DFT results

Q: What does r²SCAN+rVV10 give for Cl6Fr2LiTl in Fm-3m?
A: The mean atomic volume is 28.2 Å³/atom.